formula & symmetry & theory & remark & mean electron effective mass [electron masses] \\
\hline
NaTlS & P4/nmm, #129 & r²SCAN+rVV10 & - & 0.28 \\
Cu$_3$AlGa$_2$S$_6$ & C2/m, #12 & r2SCAN & doubtful & 0.33 \\
Pb$_4$SSe$_2$Te & C2/m, #12 & optB88-vdW & doubtful & 0.15 \\
PbCd2Te3 & Pmn21 & r2SCAN & - & 0.43 \\
CdCN$_2$ & I$\bar{4}$2d, #122 & GAM & - & 0.79 \\
BiSb$_3$SeTe$_5$ & R3m, #160 & HSE06+D3(BJ) & - & 0.11 \\
AgAuCd2Ga2Te6 & P1 & HSE06 & - & 0.06 \\
Zn$_6$SSe$_2$Te$_3$ & P3m1, #156 & GLLB-SC & - & 0.13 \\
Al$_2$CS & P$\bar{4}$m2, #115 & TASK & - & 0.27 \\
Sn$_2$ZrSiO$_6$ & R3, #146 & rVV10 & - & 0.99 \\
Rb$_2$SiSe$_3$ & P$\bar{1}$, #2 & SG4 & - & 0.90 \\
NaLiTa2S4 & P-3m1 & PBEsol & - & 0.50 \\